Formula	Space group	System	lab value	Functional	Remark	Result
Be1 S3 Zn2	Imm2, #44	-	-	r²SCAN	-	calculated lowest direct band-gap energy E_dir 3.507 eV
Ag2 Ca1 Ga1 Ge1	I4mm, #107	-	-	GGA-PBEsol	-	ρ 6.646 g/cm³; mean nearest-neighbour distance 2.665 Å; unit-cell parameter a 4.341 Å; c-axis lattice parameter 10.56 Å; mean distance d_avg of the 16 nearest atoms from the Ca site 3.359 Å
S6 Ta1 Ti1 Zr1	P3m1, #156	-	-	GGA-PBEsol	doubtful: it includes the strain energy of another functional's geometry	enthalpy of formation -1.4 eV/atom
Po2 S1 Se1 Zn4	I-4, #82	uniaxially strained by +1% along [110]	-	r²SCAN	-	calculated band-gap energy 0.9 eV
Ir4 Mg3 Zr1	P4/mmm, #123	lattice parameters set to Mg3TaIr4 values	-	LDA	-	calculated band-gap energy 0.0 eV
C5 Si2 Ta2 Ti1	P3m1, #156	-3% equibiaxial strain in (11-20)	-	r²SCAN	-	lowest optical phonon frequency at Γ (imaginary shown as negative) 56.35 cm⁻¹
LiSO3F	C2/m	-0.75% biaxial strain in the (001) plane	-	CHGNet 0.3.0+D3(BJ) (machine-learned potential)	without LO-TO splitting	highest Γ-point phonon frequency 1251 cm⁻¹
In2 Ni1 Pd1 Zn2 Zr2	P-4m2, #115	-	-	HSE06	without LO-TO splitting	highest Γ-point phonon frequency 225 cm⁻¹
RbBaAs	F-43m	-	-	LDA	-	calculated lowest direct band-gap energy E_dir 1.082 eV
aluminum arsenate	P3121, #152	+1.5% (0001) biaxial strain, out-of-plane dimension fixed	-	GGA-PBEsol	-	lowest optical phonon frequency at Γ (imaginary shown as negative) 44.77 cm⁻¹
Cd5 Mg1 S6	Cm, #8	-2.4% equibiaxial strain in (010)	-	r2SCAN+rVV10	-	mean atomic volume 24 Å³ per atom
Bi1 Li1 Zr1	P4/nmm, #129	-	-	MACE-MPA-0 (machine-learned potential)	-	bulk modulus 30 GPa
Ag1 C4 In1 N4	P-43m, #215	-	-	HSE06	-	calculated lowest direct band-gap energy E_dir 5.805 eV
Be2 Hg1 Mg1 Se4	I-4, #82	-	-	GGA-PBEsol	-	Debye temperature derived from elastic moduli 271.9 K
CaSO2	Aea2	-	-	r²SCAN	-	reciprocal of the direction-averaged inverse hole effective mass 1.481 m₀; maximum zone-centre vibrational frequency of the computational cell 838.6 cm⁻¹
YZnGa2	P4/mmm	-	-	HSE06	-	enthalpy of formation -0.5 eV/atom
Ga1 In2 P3 Y6	C2/m, #12	+1% (010) biaxial strain, out-of-plane dimension fixed	-	LDA	-	calculated band-gap energy 0.0 eV
Cu4 Ge1 Mg2 S8 Si1	Pm, #6	-	-	BEEF-vdW	doubtful: it includes the strain energy of another functional's geometry	enthalpy of formation -0.7 eV/atom
Cu2 Mg1 S4 Sn1	P-42m, #111	-	-	GGA-PBEsol	-	mean atomic volume 20 Å³ per atom
Ba2 S6 Sn1 Ti1	R-3, #148	-	-	LDA	-	enthalpy of formation -1.5 eV/atom
aluminum nitride	R3m, #160	-	AlN (P63mc): formation enthalpy -1.65 eV/atom (298 K, dissociation pressure)	GGA-PBEsol	-	enthalpy of formation -1.5 eV/atom
Cd1 S1 Se1 Te2 Zn3	Pm, #6	-	-	r2SCAN+SOC	-	mean atomic volume 26 Å³ per atom
Al1 O4 W1	C2/m, #12	-0.5% equibiaxial strain in (010)	-	DD-r2SCANH	-	calculated band-gap energy 2.9 eV
Ba2CrNbS4O2	I4/mmm	-	-	r2SCAN+SOC	not the ground state	maximum local spin moment 2.866 μB; maximum absolute site-resolved orbital moment m_orb 0.021 μB